First-principles data

Calculations on *MoO2Cl2 + *Al → *MoO2Cl + *AlCl on Mo(111) with optB88-vdW//rev-vdW-DF2 (remark: this method puts whole depositions too far uphill) yield a reaction energy (each species adsorbed separately) of -0.33 eV.

Calculations on the dissociation of MoOCl2* into MoOCl* and Cl* on Si-terminated hexagonal MoSi2(10-11) with optB88-vdW//rev-vdW-DF2 (remark: this method puts whole depositions too far uphill) yield a reaction energy (each species adsorbed separately) of -0.07 eV.

Calculations on the reaction N-H* + HfCl4 → N-HfCl3* + HCl at a full inhibitor layer of butanoic acid (bound by nPrCOOH + NH2* → C4H7O2* + NH3; 4.3 per nm²) on amorphous Si3N4 with surface densities of 4.3 NH2 and 4.3 NH per nm² (1.16 nm² supercell) with ωB97M-V//r²SCAN+rVV10 (remark: not checked against measurements; its edge-sharing tetrahedra may be unusually reactive; one patch of a glass that a learned potential made; the slab has a lower form) yield a reaction energy (from the separated reactants to the separated products) of -0.27 eV.

Calculations on the reaction MoO2Cl2 → MoO2Cl* + Cl* at a full inhibitor layer of aniline (bound by aniline + OH* → C6H6N* + H2O; 4.3 per nm²) on amorphous InGaZnO4 surface with an OH density of 6.9 nm⁻² (1.16 nm² supercell) with rev-vdW-DF2//r²SCAN+rVV10 (remark: not checked against measurements; one patch of a glass that a learned potential made; the slab has a lower form) yield a reaction energy (from the separated reactants to the adsorbed products) of -0.40 eV.

Calculations on the surface reaction N(CH3)2* → CH3NCH2* + H* on the Ni-terminated δ-Ni2Si(100) surface (axes b < a < c) with r²SCAN+rVV10//rev-vdW-DF2 (remark: not checked against measurements) yield a reaction energy (each species adsorbed separately) of 0.40 eV.

Calculations on HCOOH* → HCO* + OH* on CO-precovered Rh(111) (9.9 CO/nm²) (surface cell area 1.01 nm²) with r²SCAN+rVV10//rev-vdW-DF2 (remark: not checked against measurements; the slab's lower magnetic state isn't used) yield a reaction energy (each species adsorbed separately) of 0.59 eV.

Calculations on *CH2CC + *O → *CHCC + *OH on Ru(0001) with rev-vdW-DF2 (remark: not checked against measurements) yield a reaction energy (each species adsorbed separately) of 0.72 eV.

Calculations on the reaction Ti(CH3CH(CH3)O)* → Ti(CH3C(CH3)O)* + H* on Si-terminated C54-TiSi2(111) with r²SCAN+rVV10//rev-vdW-DF2 (remark: this method puts whole depositions too far uphill) yield a reaction energy (each species adsorbed separately) of 0.57 eV.